Relaxed structures from a DFT study of a free-standing (110) film of 6 cation layers cut from tetragonal (P42/nmc) HfO2; indexed on a 3.6 × 3.6 × 5.2 Å cell, at -3% biaxial strain, bare

They can include metastable forms, forms that only their symmetry keeps from distorting, and reference structures, such as a clean host or a free molecule. Many lattices were held, and may come from another functional. Learned potentials proposed many of the starting structures, and made any amorphous part.

A film (12 Hf and 24 O atoms), relaxed in r2SCAN+rVV10:
36
Lattice="4.8908 0 0 0 5.0023 0 0 0 29.6" pbc="T T F"
O 3.796 2.826 6.994
O 1.367 0.511 7.164
Hf 2.558 4.074 7.895
Hf 0.095 1.689 8.149
O 3.769 0.263 8.816
O 1.183 3.204 9.074
O 3.638 2.834 9.654
O 1.063 0.804 9.94
Hf 4.727 4.304 10.547
Hf 2.271 2.033 10.935
O 3.513 0.545 11.505
O 1.231 3.576 11.874
O 3.679 3.146 12.309
O 1.38 1.17 12.687
Hf 2.629 4.666 13.246
Hf 0.182 2.435 13.652
O 3.828 0.932 14.202
O 1.226 3.969 14.602
O 3.663 3.532 14.998
O 1.061 1.568 15.398
Hf 4.707 0.064 15.948
Hf 2.26 2.835 16.354
O 3.509 1.329 16.913
O 1.21 4.355 17.291
O 3.659 3.925 17.727
O 1.376 1.954 18.095
Hf 2.618 0.467 18.666
Hf 0.162 3.197 19.053
O 3.826 1.695 19.661
O 1.251 4.667 19.946
O 3.706 4.298 20.526
O 1.12 2.237 20.784
Hf 4.794 0.81 21.452
Hf 2.331 3.428 21.705
O 3.522 1.988 22.436
O 1.093 4.676 22.606

A film (12 Hf and 24 O atoms), relaxed in r2SCAN+rVV10:
36
Lattice="4.8908 0 0 0 5.0023 0 0 0 29.5" pbc="T T F"
O 3.668 1.086 7.019
O 1.169 3.791 7.216
Hf 4.823 2.379 7.958
Hf 2.472 4.948 8.175
O 1.428 1.516 8.859
O 3.76 3.619 9.124
O 3.779 1.128 9.636
O 1.462 4.099 9.994
Hf 2.485 2.395 10.581
Hf 4.787 4.912 10.926
O 0.866 1.666 11.494
O 3.453 3.637 11.923
O 3.441 1.141 12.235
O 0.856 4.194 12.705
Hf 4.772 2.395 13.243
Hf 2.504 4.903 13.598
O 1.539 1.705 14.133
O 3.84 3.642 14.623
O 3.84 1.141 14.877
O 1.539 4.206 15.367
Hf 2.504 2.401 15.902
Hf 4.772 4.896 16.257
O 0.856 1.692 16.795
O 3.441 3.642 17.265
O 3.453 1.135 17.577
O 0.866 4.167 18.007
Hf 4.787 2.411 18.574
Hf 2.485 4.896 18.919
O 1.462 1.598 19.506
O 3.779 3.629 19.864
O 3.76 1.118 20.376
O 1.428 4.017 20.641
Hf 2.472 2.446 21.325
Hf 4.823 4.88 21.542
O 1.169 1.29 22.284
O 3.669 3.587 22.481
